DFT results

isolated slab of 2 cation layers cleaved from bulk brookite TiO₂ parallel to (111), indices defined for lattice constants 9.2, 5.4, 5.1 Å, nothing adsorbed / one-shot HSE06 on r2SCAN+rVV10 orbitals and geometries (remark: not checked against measurements; these methods wrongly put other TiO2 phases below rutile) / relative energy E_rel (bulk P42/mnm rutile = 0): 451.0 meV per cation / bulk transformation energy from rutile (P42/mnm) to the polymorph from which the slab was cut: -42.7 meV per cation